DFT results

We ran MACE-MPA-0 (machine-learned potential) on a neutral V_Ga center (site 3 of 3) in ordered Ga0.5Al0.5N (P3m1) (supercell size: 48 atoms, reference: pure elements) and found that its formation energy is 6.33 eV.
When a neutral Sn_S center in ordered SnS0.5Se1.5 (P3m1) (supercell size: 24 atoms, reference: pure elements) is calculated with PBE+D3(BJ), the formation energy is 0.93 eV.
We ran PET-MAD-S 1.6 (machine-learned potential) on a neutral As vacancy (site 3 of 4) in Sr4Pt3AuAs4 (Pmm2) (24-atom cell, from the pure elements) and found that its formation energy is 2.70 eV.
When a neutral V_Al center (site 1 of 3) in ordered AlP0.6Sb0.4 (I-4m2) (supercell size: 30 atoms, reference: pure elements) is calculated with MACE-MPA-0 (machine-learned potential), the formation energy is 2.11 eV.
We ran MACE-MPA-0 (machine-learned potential) on a neutral Cu_Al center in AlCu (R-3m) (Al-rich limit, 32-atom supercell) and found that its formation energy is 0.12 eV.
We ran r2SCAN on a neutral V_Si center (site 2 of 6) in Pt3Ni5Si8 (Cm) (supercell size: 32 atoms, reference: pure elements) (remark: doubtful: it includes the strain energy of another functional's geometry) and found that its formation energy is 1.68 eV.
We ran BLYP on a neutral C vacancy (site 1 of 4) in Si5C4Ge (Cm) (30-atom cell, from the pure elements) (remark: doubtful: it includes the strain energy of another functional's geometry) and found that its formation energy is 2.97 eV.
When a neutral V_N center (site 1 of 3) in ordered Zr0.25Ti1.75N (Amm2) (supercell size: 24 atoms, reference: pure elements) is calculated with PET-MAD-S 1.6 (machine-learned potential), the formation energy is 4.82 eV.
When a neutral H_i center in NaS (P31m) (S-rich limit, 36-atom supercell) is calculated with MACE-MPA-0+D3(BJ) (machine-learned potential), the formation energy is 0.06 eV.
When a neutral Pd_Pb center in Y2Pd2Pb (P4/mbm) (supercell size: 30 atoms, reference: pure elements) is calculated with r2SCAN, the formation energy is 0.38 eV.
When a neutral Al_i center in CsAlO2 (Fd-3m) (supercell size: 32 atoms, reference: pure elements) is calculated with PW91 (remark: doubtful: it includes the strain energy of another functional's geometry), the formation energy is 5.95 eV.
We ran PBE on a neutral V_P center in BaPd2PAs (P4/mmm) (supercell size: 30 atoms, reference: pure elements) (remark: doubtful: it includes the strain energy of another functional's geometry) and found that its formation energy is 1.12 eV.
When a neutral V_As center in SrNi2As2 (I4/mmm) (+3% biaxial strain in the (001) plane of the ordered structure, 25-atom supercell, referenced to the pure elements) is calculated with r2SCAN (remark: doubtful: it includes the strain energy of another functional's geometry), the formation energy is 1.62 eV.
We ran SevenNet-l3i5 (machine-learned potential) on a neutral V_Te center in Sn3SeTe2 (P-3m1) (supercell size: 24 atoms, reference: pure elements) and found that its formation energy is 1.64 eV.
We ran PET-OMat-S (machine-learned potential) on a neutral V_Ag center (next to 8 Li and 4 Sb) in Ag2Li4BiSb (P4/nmm) (supercell size: 32 atoms, reference: pure elements) and found that its formation energy is 0.15 eV.
We ran PBE on a neutral Te_Ga center in a sheet of GaTe (Te-rich limit, 36-atom supercell) and found that its formation energy is 1.68 eV.
We ran LDA on a neutral H_i center in ordered MoS0.5Te1.5 (P3m1) (supercell size: 24 atoms, reference: pure elements) (remark: doubtful: it includes the strain energy of another functional's geometry) and found that its formation energy is 0.21 eV.
We ran r2SCAN on a neutral V_Si center (site 4 of 5) in ordered Ge0.375Si0.625 (Cm) (Ge-rich limit, 32-atom supercell) (remark: doubtful: it includes the strain energy of another functional's geometry) and found that its formation energy is 3.65 eV.
When a neutral Li_i center in ordered W0.5Mo0.5S2 (R3m) (supercell size: 24 atoms, reference: pure elements) is calculated with PBE+D3(BJ), the formation energy is -0.60 eV.
We ran SevenNet-0 (machine-learned potential) on a neutral O_i center in ordered Sn0.25Si0.75 (P-4m2) (Sn-rich limit, 32-atom supercell) (remark: doubtful) and found that its formation energy is -2.52 eV.
When a neutral V_In center in corundum-type In2O3 (R-3c) (O-rich limit, 30-atom supercell) is calculated with vdW-DF (remark: doubtful: it includes the strain energy of another functional's geometry), the formation energy is 4.28 eV.
When a neutral P interstitial in In3Al2P4As (Cm) (30-atom cell, from the pure elements) is calculated with LDA (remark: doubtful: it includes the strain energy of another functional's geometry), the formation energy is 2.91 eV.